Within r2SCAN, SnSiP2O8 (C2/m, no. 12) is found to have a K/G of 1.60, a P-wave velocity VP of 6.66 km s⁻¹, a transverse elastic wave velocity vt of 3.89 km s⁻¹, an average sound velocity of 4.31 km s⁻¹, a Debye temperature of 566 K and a minimum phonon thermal conductivity of 1.6 W/mK.
Within r2SCAN, SrSiN2 (Cmce) is found to have a hole effective mass along c of 0.67 mₑ, a mh* along a of 0.68 mₑ and a hole effective mass along b of 7.3 mₑ.